First-principles data

* CuAl2 in I4/mcm, tetragonal, freestanding (101) thin film (t = 0.75 nm), 12 atomic layers, both faces Al-terminated and cut 0.34 Å above the next Cu layer, with 4.3 Cl atoms/nm² adsorbed in an ordered layer on the top face: DFT (r2SCAN) vertical distance of chlorine above the slab's uppermost atom 1.81 Å, shortest Cl–Al adsorbate–substrate distance 2.19 Å, shortest Cl–Cu adsorbate–substrate distance 2.48 Å